| crystal | space group | case | functional | remark | result |
|---|---|---|---|---|---|
| Cu2AlGaSSe3 | #1 | - | HSE06 | - | E_f -0.75 eV/atom |
| Pt2GaSi | P21/m | - | r²SCAN | - | E_f -0.76 eV/atom |
| BeHg3S4 | #215 | under 2 GPa pressure | rSCAN | - | atomic volume 21.9 Å³/atom |
| Mg2Ga2O5 | #194 | - | PBEsol | doubtful | harmonic mean of the directional hole effective masses 1.784 m_0 |